Calculated properties

AgCu$_3$O$_2$ in R$\bar{3}$m, Ag vacancy defect
functional: r2SCAN with HSE06 band edges
acceptor ionization energy (0/-1): 0.12 eV
(0/-1) acceptor level below the conduction band: 1.83 eV